DFT results

Crystal & Space group & System & Method & Result & experiment \\
\hline
ordered PdNiSi$_{0.5}$Ge$_{1.5}$ & #6 & -3% isotropic strain within the (001) plane & SevenNet-0 (machine-learned potential) & energy relative to the unstrained cell 9.781 meV/atom; mean in-plane stress, positive in tension -3.515 GPa & - \\
HfV2H4 & I41/a & - & GGA-PBE & computed band gap 0.00 eV & - \\
MoB2 & P6/mmm & on the lattice of VB2 & GGA-PBEsol & computed band gap 0.00 eV & unstrained MoB2 (hexagonal, P6/mmm): band gap = 0 eV (metallic, no gap) \\
TaGa & #194 & - & r²SCAN & volume 21.9 Å³/atom & - \\